DFT results

formula & symmetry & case & method & result \\
\hline
ordered Sr$_{0.5}$Ca$_{0.5}$NbO$_{3}$ & #31 & - & r2SCAN & lowest principal plasma energy 4.14 eV; E$_{p}$,mid/E$_{p}$,max of the three principal plasma energies 0.96; total solar absorptance of a smooth, flat surface 44 %; visible light transmission (VLT) at 10 nm film thickness 95 %; Q$_{LSP}$ (−ε′/ε″) at 633 nm 1.43; reflectance at 633 nm 53 % \\
calcium scandium oxide (Ca$_{3}$Sc$_{4}$O$_{8}$) & #63 & - & r2SCAN & lowest principal plasma energy 0.90 eV; E$_{p}$,mid/E$_{p}$,max of the three principal plasma energies 0.96; total solar absorptance of a smooth, flat surface 58 %; visible light transmission (VLT) at 10 nm film thickness 93 %; Q$_{LSP}$ (−ε′/ε″) at 633 nm 0.51; reflectance at 633 nm 35 % \\
hafnium aluminum carbide (HfAl$_{3}$C$_{3}$) & #194 & - & r2SCAN & lowest principal plasma energy 0.97 eV; E$_{p}$,mid/E$_{p}$,max of the three principal plasma energies 1; total solar absorptance of a smooth, flat surface 55 %; visible light transmission (VLT) at 10 nm film thickness 71 %; Q$_{LSP}$ (−ε′/ε″) at 633 nm 0.00; reflectance at 633 nm 14 % \\
osmium aluminum silicide (Os$_{4}$AlSi$_{3}$) & #123 & wavelength: 1240, thickness: 10 & r2SCAN & lowest principal plasma energy 5.73 eV; E$_{p}$,mid/E$_{p}$,max of the three principal plasma energies 1; reflectance at 1240 nm 91 %; Q$_{LSP}$ (−ε′/ε″) at 1240 nm 3.94; L* 60; a* (redness/greenness) -5 \\
indium tin oxide (InSnO$_{2}$) & #107 & - & r2SCAN & lowest principal plasma energy 2.07 eV; E$_{p}$,mid/E$_{p}$,max of the three principal plasma energies 0.48; total solar absorptance of a smooth, flat surface 73 %; visible light transmission (VLT) at 10 nm film thickness 90 %; Q$_{LSP}$ (−ε′/ε″) at 633 nm 0.00; reflectance at 633 nm 10 % \\
Li4MgZr15N20 & I4/m & - & r2SCAN & lowest principal plasma energy 4.09 eV; E$_{p}$,mid/E$_{p}$,max of the three principal plasma energies 1; total solar absorptance of a smooth, flat surface 50 %; visible light transmission (VLT) at 10 nm film thickness 77 %; Q$_{LSP}$ (−ε′/ε″) at 633 nm 0.00; reflectance at 633 nm 12 % \\
CuC$_{5}$O$_{2}$N$_{2}$H$_{3}$Br & #26 & - & r2SCAN & lowest principal plasma energy 0.03 eV; E$_{p}$,mid/E$_{p}$,max of the three principal plasma energies 0.86; total solar absorptance of a smooth, flat surface 85 %; visible light transmission (VLT) at 10 nm film thickness 89 %; Q$_{LSP}$ (−ε′/ε″) at 633 nm 0.00; reflectance at 633 nm 11 % \\
cesium rubidium oxide (Cs$_{2}$RbO) & #164 & - & r2SCAN & lowest principal plasma energy 0.33 eV; E$_{p}$,mid/E$_{p}$,max of the three principal plasma energies 1; total solar absorptance of a smooth, flat surface 69 %; visible light transmission (VLT) at 10 nm film thickness 82 %; Q$_{LSP}$ (−ε′/ε″) at 633 nm 0.00; reflectance at 633 nm 27 % \\
SrLa$_{2}$B$_{15}$H$_{2}$ & #139 & wavelength: 633, thickness: 10 & PBEsol & lowest principal plasma energy 0.70 eV; E$_{p}$,mid/E$_{p}$,max of the three principal plasma energies 1; transparency bandwidth above the lowest plasmon energy 0.39 eV; reflectance at 633 nm 20 %; Q$_{LSP}$ (−ε′/ε″) at 633 nm 0.00; L* 58 \\
NaMgPdAgSb2 & Pmm2 & - & r²SCAN+rVV10 & lowest principal plasma energy 4.60 eV; E$_{p}$,mid/E$_{p}$,max of the three principal plasma energies 0.90; total solar absorptance of a smooth, flat surface 40 %; visible light transmission (VLT) at 10 nm film thickness 77 %; Q$_{LSP}$ (−ε′/ε″) at 633 nm 1.06; reflectance at 633 nm 52 % \\
Mo$_{4}$C$_{15}$O$_{4}$N$_{3}$Cl$_{8}$ & #38 & wavelength: 633, thickness: 10 & r2SCAN & lowest principal plasma energy 0.20 eV; E$_{p}$,mid/E$_{p}$,max of the three principal plasma energies 0.47; transparency bandwidth above the lowest plasmon energy 0.50 eV; reflectance at 633 nm 36 %; Q$_{LSP}$ (−ε′/ε″) at 633 nm 0.82; L* 67 \\
lithium zirconium selenide (LiZrSe$_{2}$) & #141 & - & r2SCAN & lowest principal plasma energy 1.79 eV; E$_{p}$,mid/E$_{p}$,max of the three principal plasma energies 1; total solar absorptance of a smooth, flat surface 61 %; visible light transmission (VLT) at 200 nm film thickness 6 %; Q$_{LSP}$ (−ε′/ε″) at 555 nm 0.00; reflectance at 555 nm 19 % \\